The Va<sub>La</sub><sup>0</sup> defect in trigonal La<sub>3</sub>Mg<sub>2</sub>Ag<sub>4</sub>As<sub>6</sub> in P31m (La-rich) was studied in r2SCAN, where its defect formation energy equals 6.50 eV. The Va<sub>Cu</sub><sup>0</sup> defect in orthorhombic Cu<sub>2</sub>WTe<sub>2</sub>Se<sub>2</sub> in Fmm2 (Cu-rich) was studied in r2SCAN, where its defect formation energy equals 1.02 eV. The Va<sub>Te</sub><sup>0</sup> defect in orthorhombic KCa<sub>2</sub>YTe<sub>4</sub> in Cmmm (Te-rich) was studied in r2SCAN+rVV10, where its defect formation energy equals 4.50 eV. Within r2SCAN, a neutral Cu vacancy in Ti4CuAu3 in Pmm2 (Cu-rich) is found to have a defect formation energy of 1.65 eV. Within r2SCAN, the Va<sub>N</sub><sup>0</sup> defect in rhombohedral Mg<sub>4</sub>Hf<sub>3</sub>N<sub>7</sub> in R3 (N-rich) is found to have a defect formation energy of -0.64 eV. Within r2SCAN, a neutral Nb vacancy in LiNbO2 in P-6m2 (Nb-rich) is found to have a defect formation energy of 3.37 eV. The Va<sub>O</sub><sup>0</sup> defect in tetragonal KBa<sub>3</sub>Sr<sub>4</sub>Ir<sub>4</sub>Ta<sub>4</sub>O<sub>24</sub> in P-42m (O-rich) was studied in r2SCAN, where its defect formation energy equals 4.05 eV. Within r2SCAN, the Va<sub>N</sub><sup>0</sup> defect in monoclinic LiHf<sub>2</sub>N<sub>3</sub> in C2/m (N-rich) is found to have a defect formation energy of 3.13 eV. Within r2SCAN, the Va<sub>O</sub><sup>0</sup> defect in triclinic Rb<sub>5</sub>Ba<sub>3</sub>WSb<sub>3</sub>O<sub>16</sub> in P1 (O-rich) is found to have a defect formation energy of 2.17 eV. Within HSE06+D3, the Va<sub>S</sub><sup>0</sup> defect in orthorhombic ZnSnS<sub>2</sub> in Pnma (S-rich) is found to have a defect formation energy of 3.17 eV. Within r2SCAN, the Va<sub>Si</sub><sup>0</sup> defect in monoclinic Cs<sub>2</sub>BeSiTe<sub>4</sub> in C2 (Si-rich) is found to have a defect formation energy of 1.72 eV. Within r2SCAN, a neutral N vacancy in orthorhombic ZnGeN2 in Pna21 (N-rich) is found to have a defect formation energy of 3.18 eV. The Va<sub>Ni</sub><sup>0</sup> defect in monoclinic Ca<sub>9</sub>Ni<sub>8</sub>FeO<sub>18</sub> in C2/m (Ni-rich) was studied in r2SCAN+U, where its defect formation energy equals 1.65 eV. Within r2SCAN, the Va<sub>Ag</sub><sup>0</sup> defect in hexagonal BaAgP in P6<sub>3</sub>/mmc (Ag-rich) is found to have a defect formation energy of 0.24 eV. Within HSE06+D3, the Va<sub>Te</sub><sup>0</sup> defect in orthorhombic LuAlTe<sub>3</sub> in Pnnm (Te-rich) is found to have a defect formation energy of 3.17 eV. Within r2SCAN+rVV10, a neutral Sb vacancy in GeSbTe3 in R3m (Sb-rich) is found to have a defect formation energy of 1.42 eV. Within r2SCAN, the Va<sub>Be</sub><sup>0</sup> defect in triclinic BeCN<sub>2</sub> in P-1 (Be-rich) is found to have a defect formation energy of 2.42 eV. Within PBEsol, a neutral In vacancy in Zr7RhInAl in P4/mmm (In-rich) is found to have a defect formation energy of 3.77 eV. Within r2SCAN, a neutral Sc vacancy in La8Sc8SbAsSe12S8Br2 in P1 (Sc-rich) is found to have a defect formation energy of 3.98 eV. Within r2SCAN, the Va<sub>O</sub><sup>0</sup> defect in rhombohedral AgAl<sub>15</sub>O<sub>24</sub> in R3 (O-rich) is found to have a defect formation energy of 2.10 eV. Within PBEsol, a neutral C vacancy in HfVAlC in P63mc (C-rich) is found to have a defect formation energy of 3.05 eV. Within r2SCAN, a neutral O vacancy in Ag2BiCuAl4O12 in Immm (O-rich) is found to have a defect formation energy of 2.20 eV. The Va<sub>Ni</sub><sup>0</sup> defect in cubic TaNiGa in F-43m (Ni-rich) was studied in r2SCAN, where its defect formation energy equals 2.87 eV. A neutral In vacancy in In2Ti8N7 in P-6m2 (In-rich) was studied in LDA, where its defect formation energy equals 1.14 eV. The Va<sub>S</sub><sup>0</sup> defect in monoclinic Ba<sub>4</sub>PoS<sub>3</sub> in C2/m (S-rich) was studied in r2SCAN+rVV10, where its defect formation energy equals 4.83 eV. Within r2SCAN, the Va<sub>Ca</sub><sup>0</sup> defect in triclinic K<sub>2</sub>Ca<sub>4</sub>Si<sub>8</sub>O<sub>21</sub> in P-1 (Ca-rich) is found to have a defect formation energy of 11.26 eV. Within r2SCAN, the Va<sub>Si</sub><sup>0</sup> defect in trigonal Cs<sub>2</sub>BeSiH<sub>6</sub> in P3m1 (Si-rich) is found to have a defect formation energy of 0.60 eV. A neutral O vacancy in AlNiBO4 in Pnma, no. 62 (O-rich) was studied in r2SCAN+U, where its defect formation energy equals 6.52 eV. Within r2SCAN, the Va<sub>Ga</sub><sup>0</sup> defect in CsCl-type RhGa (Ga-rich) is found to have a defect formation energy of 0.65 eV. Within r2SCAN, the Va<sub>B</sub><sup>0</sup> defect in monoclinic Ca<sub>4</sub>EuO(BO<sub>3</sub>)<sub>3</sub> in Cm (B-rich) is found to have a defect formation energy of 8.78 eV. Within r2SCAN, the Va<sub>O</sub><sup>0</sup> defect in orthorhombic Ag<sub>2</sub>CrO<sub>4</sub> (O-rich) is found to have a defect formation energy of 2.80 eV. The Va<sub>Ce</sub><sup>0</sup> defect in monoclinic Na<sub>2</sub>CeO<sub>3</sub> in C2/m (Ce-rich) was studied in r2SCAN, where its defect formation energy equals 14.23 eV.